Calculated properties

inverse perovskite GeOSr3 [Pnma] | DFT (r2SCAN) | net spin moment 0.00 μ_B/atom
PbZn4SnO4 [P1], (001) surface | r2SCAN+rVV10 | surface energy per unit area 0.40 J m-2
rhombohedral Al8Fe9Y2 [R-3m] | DFT (r2SCAN) | net spin moment 0.94 μ_B/atom
(11-20) trigonal Fe7Mn2Si3 surface [P-3m1] | RPBE | N adsorption energy (RPBE) -1.08 eV
orthorhombic CoNi4Y [Cmmm], hydrogen at an interstitial site | DFT (r2SCAN) | binding energy of a single interstitial H atom 0.09 eV | volume change on inserting one H atom 3.3 Å³ | ΔM_tot of the cell on adding one H atom -0.19 Bohr magnetons | net magnetic moment reduction caused by one added H atom 0.19 Bohr magnetons
(010) triclinic Fe8O48SbY23 surface [P1], slab: large | the study of adsorption in HSE06 (starting from r2SCAN's structures) (remark: on one of two sides that nearly tie) | HSE06-calculated hydrogen adsorption energy ΔE_H -0.28 eV
orthorhombic GeIrPd2Te2 [Pnma] | DFT (r2SCAN) | bulk modulus B0 121 GPa
Ag2InGaSe4 [I-4] | r2SCAN+rVV10 | volume 26.1 Å³ per atom
tetragonal GaPt8 [I4/mmm] | DFT (r2SCAN) | heat of formation -0.20 eV/atom
orthorhombic CaO6SrTi2 [Pmc21] | DFT (r2SCAN) | volume 11.6 Å³ per atom
cubic H12Pd4Sr3 [Im-3m], native hydrogen interstitial | DFT (r2SCAN) | binding energy of a single interstitial H atom -0.65 eV | volume change on inserting one H atom 7.6 Å³ | ΔM_tot of the cell on adding one H atom 0.00 Bohr magnetons
(101) orthorhombic Cu2LaNiSr surface [Cmcm], spin-paired calculation | DFT (r2SCAN) | workfunction 2.88 eV
monoclinic Ca2CsLiLu9Na3O18 [Cm] | DFT (r2SCAN) | bulk modulus B0 66 GPa
trigonal In2Mn6O9 [P-31m] | DFT (r2SCAN) | heat of formation -1.81 eV/atom
Cs2AgNdCl6 [Fm-3m] | r2SCAN+rVV10 (remark: 4f moments left out) | net spin moment 0.00 μ_B/atom
NaNdO2 [I41/amd], ion: H, by: interstitial, directions: 3 | a learned potential (on structures that it relaxed and DFT didn't) | 3D migration barrier of interstitial H (machine-learning potential) 0.98 eV